DFT results

Crystal, Space group, System, Functional, Remark, Result
UNI, P4/nmm, "sheet, 2 layers", rVV10, doubtful, electronic DOS in a window of about ±0.2 eV centered on the Fermi energy 1.193 states/eV per atom; spin polarization P close to the Fermi level 100 %
MgTiZn2, "Fm-3m, cubic", -, LDA, -, electronic DOS in a window of about ±0.2 eV centered on the Fermi energy 0.578 states/eV per atom; ⟨vF⟩ 3.196 10⁵ m/s
VIr2Al8, "Immm, orthorhombic", "(001) facet, 16.6 Å thick film", TM, -, electronic DOS in a window of about ±0.2 eV centered on the Fermi energy 0.374 states/eV per atom
V3W5, "P4/mmm, tetragonal", "(110) facet, 10.9 Å thick film", PBEsol, -, electronic DOS in a window of about ±0.2 eV centered on the Fermi energy 0.727 states/eV per atom
Hf2B3, Cmcm, "(100) surface, 5.2 Å film", HSEsol, -, electronic DOS in a window of about ±0.2 eV centered on the Fermi energy 0.396 states/eV per atom
Fe4Ni, "R-3m, rhombohedral", -, LDA, -, electronic DOS in a window of about ±0.2 eV centered on the Fermi energy 1.204 states/eV per atom; spin polarization P close to the Fermi level -64.66 %; highest spin moment of any atom 2.550 μB
Y6AlSb2, "P-62m, hexagonal", "(10-10) facet, 21.2 Å thick film", HSE06, -, electronic DOS in a window of about ±0.2 eV centered on the Fermi energy 0.812 states/eV per atom
NbPd, "P4/mmm, tetragonal", -, LDA, -, electronic DOS in a window of about ±0.2 eV centered on the Fermi energy 0.814 states/eV per atom; ⟨vF⟩ 5.013 10⁵ m/s
Ti2Ta2NbRu5, P4/mmm, "(110) surface, 8.6 Å film", MGGAC, -, electronic DOS in a window of about ±0.2 eV centered on the Fermi energy 0.629 states/eV per atom
RuAl8, "I4/mmm, tetragonal", -, HSE06, -, electronic DOS in a window of about ±0.2 eV centered on the Fermi energy 0.370 states/eV per atom
Ni2SnSb, -, "(010) thin film, about 10 Å thick, orientation given in the ordered crystal's axes, with germanium in place of the outermost tin", PBEsol, -, electronic DOS in a window of about ±0.2 eV centered on the Fermi energy 0.513 states/eV per atom
CsCl-type ScAu, -, "(110) facet, 19.0 Å thick film", PBEsol, -, electronic DOS in a window of about ±0.2 eV centered on the Fermi energy 0.851 states/eV per atom
V7Co6, "R-3m, rhombohedral", "(10-11) facet, 11.9 Å thick film", LDA, -, electronic DOS in a window of about ±0.2 eV centered on the Fermi energy 1.440 states/eV per atom
Ni4Au2Si7, -, "(001) film, about 8 Å thick, with Pd for the outermost Ni", LDA, -, electronic DOS in a window of about ±0.2 eV centered on the Fermi energy 0.402 states/eV per atom
BaMg2Si2, I4/mmm, -, PBEsol, -, electronic DOS in a window of about ±0.2 eV centered on the Fermi energy 0.318 states/eV per atom
Sr2Ga2Al, "C2/m, monoclinic", -, r²SCAN, -, electronic DOS in a window of about ±0.2 eV centered on the Fermi energy 0.497 states/eV per atom
ScNbP, Pnma, "(010) surface, 10.6 Å film", r²SCAN, -, electronic DOS in a window of about ±0.2 eV centered on the Fermi energy 0.661 states/eV per atom
RhMn3Te8, "R-3m, rhombohedral", "nanosheet, 1L nanosheet", r2SCAN+rVV10, -, electronic DOS in a window of about ±0.2 eV centered on the Fermi energy 0.295 states/eV per atom; highest spin moment of any atom 3.529 μB
Zr6MoAg, "C2/m, monoclinic", -, HSE06, -, electronic DOS in a window of about ±0.2 eV centered on the Fermi energy 0.822 states/eV per atom
Fe5As, Cmmm, "(010) surface, 11.8 Å film", HSE12s, -, electronic DOS in a window of about ±0.2 eV centered on the Fermi energy 0.354 states/eV per atom; spin polarization P close to the Fermi level -37.75 %; highest spin moment of any atom 3.383 μB
ScZrP2, R-3m, "(11-20) surface, 3.7 Å film", HSE06, doubtful, electronic DOS in a window of about ±0.2 eV centered on the Fermi energy 0.370 states/eV per atom
Ti2NiAl, "I4/mmm, tetragonal", -, LDA, -, electronic DOS in a window of about ±0.2 eV centered on the Fermi energy 1.166 states/eV per atom
ZrTiSn, "P-62m, hexagonal", "(10-10) facet, 12.9 Å thick film", r2SCAN+SOC, -, electronic DOS in a window of about ±0.2 eV centered on the Fermi energy 0.979 states/eV per atom
ScZr4Cu, "P4/mmm, tetragonal", "(110) facet, 8.9 Å thick film", r²SCAN, -, electronic DOS in a window of about ±0.2 eV centered on the Fermi energy 1.321 states/eV per atom
Rh2ZnGe, "P4/mmm, tetragonal", "(110) facet, 6.4 Å thick film", BEEF-vdW, -, electronic DOS in a window of about ±0.2 eV centered on the Fermi energy 0.491 states/eV per atom
Sc3Ru2Co, "Cmmm, orthorhombic", "(010) facet, 6.6 Å thick film", BEEF-vdW, -, electronic DOS in a window of about ±0.2 eV centered on the Fermi energy 1.156 states/eV per atom
CaCuSn, "P4/nmm, tetragonal", "(100) facet, 8.9 Å thick film", r²SCAN, -, electronic DOS in a window of about ±0.2 eV centered on the Fermi energy 0.633 states/eV per atom
AuAg4Al, "Cmmm, orthorhombic", "(010) facet, 12.5 Å thick film", MS0, -, electronic DOS in a window of about ±0.2 eV centered on the Fermi energy 0.301 states/eV per atom
NbFeP, "Pnma, orthorhombic", "(010) facet, 3.6 Å thick film", LDA, -, electronic DOS in a window of about ±0.2 eV centered on the Fermi energy 1.091 states/eV per atom; spin polarization P close to the Fermi level -21.68 %; highest spin moment of any atom 0.598 μB
Ba2AuCu, "Amm2, orthorhombic", "(110) facet, 9.7 Å thick film", r2SCAN+D3(BJ)-ATM, -, electronic DOS in a window of about ±0.2 eV centered on the Fermi energy 0.747 states/eV per atom
TiMoSe4, "Cm, monoclinic", "nanosheet, N = 4 layers", HSE06+D3(BJ), -, electronic DOS in a window of about ±0.2 eV centered on the Fermi energy 0.319 states/eV per atom
Co2Pt4Ni3, "C2/m, monoclinic", -, HSE06, -, electronic DOS in a window of about ±0.2 eV centered on the Fermi energy 0.333 states/eV per atom; spin polarization P close to the Fermi level -27.10 %; highest spin moment of any atom 2.324 μB